{"compound": "trigonal CdHgSn2S4", "space_group": "P3m1, No. 156", "method": "PBEsol", "density of states within about 0.2 eV of the Fermi level [states/eV per atom]": 0.197}
{"compound": "trigonal PbSi2CGe2", "space_group": "P3m1, No. 156", "system": "lattice parameters set to SnSi2CGe2 values", "method": "PBEsol", "density of states within about 0.2 eV of the Fermi level [states/eV per atom]": 0.276}
{"compound": "CsCl-type ruthenium aluminide", "system": "under uniaxial strain of +2% in the [111] direction", "method": "r2SCAN", "density of states within about 0.2 eV of the Fermi level [states/eV per atom]": 0.766, "mean Fermi velocity [10⁵ m/s]": 5.722, "energy relative to the unstrained cell [meV/atom]": 5.123, "uniaxial stress, positive in tension [GPa]": 6.145}
{"compound": "monoclinic Cr2VAs2I2", "space_group": "C2/m, No. 12", "system": "under uniaxial strain of +2.4% in the [001] direction", "method": "PBE", "remark": "doubtful", "density of states within about 0.2 eV of the Fermi level [states/eV per atom]": 0.197, "spin polarisation near the Fermi level [%]": 92.46}